Computed values

Task: estimate the r2SCAN result for cubic LaAgAlIn intermetallic (F-43m).
Answer: energy of formation -0.31 eV per atom

Task: estimate the LAK result for rhombohedral rubidium iridium selenide RbIrSe2 (R3m) (remark: doubtful: it includes the strain energy of another functional's geometry).
Answer: energy of formation -0.74 eV per atom

Q: What does rMS-RPBEl give for trigonal TaW4Ru intermetallic (P-3m1)?
A: The energy of formation is 0.00 eV per atom.

Task: estimate the r2SCAN result for tetragonal strontium calcium oxide SrCaO2 (P4/nmm) ((2,2) superlattice).
Answer: energy of formation -3.10 eV per atom

Q: What does HSE06+D3(BJ) give for trigonal tantalum zirconium telluride TaZr2Te6 (P-3m1)?
A: The energy of formation is -0.82 eV per atom.

Task: estimate the AM05 result for Ti4TaAg3 (P4/mmm).
Answer: energy of formation 0.04 eV per atom

Task: estimate the r2SCAN result for triclinic Ag2NbAsO6 (P-1).
Answer: energy of formation -1.55 eV per atom

Task: estimate the HSE06 result for Zr4B2SbS (P-6m2).
Answer: energy of formation -1.09 eV per atom